Computed values

At the HSE level, cadmium zinc sulfide (Cd$_2$ZnS$_3$) (P3m1, #156) shows a calculated band gap E$_g$ of 2.32 eV.